First-principles data

the gas-phase dissociation Te(tBu)Cl⁺ → Te(tBu) + Cl⁺ by ωB97M-V//ωB97X-D3(BJ) (remark: not checked against measurements) => dissociation energy at 0 K 7.72 eV